Computed values

W6Nb (Fmmm) (ε_[001] = +1%, uniaxial) was studied in GGA-PBE, where its calculated band gap equals 0.00 eV.